With r²SCAN, we obtain for the Mg–H complex (Mg_{Si}–H_{i}) in 4H-carborundum [P63mc] (4H polytype, charge -1, Cs symmetry, atom: the defect's H, with 1 C and 1 Mg as neighbours) a highest single-atom vibrational wavenumber with all other atoms frozen of 3033 cm^-1, a ν̃_E (intermediate-stiffness axis, all other atoms fixed) of 1179 cm^-1 and a lowest vibrational wavenumber from the single-atom partial Hessian (all other atoms frozen) of 682 cm^-1.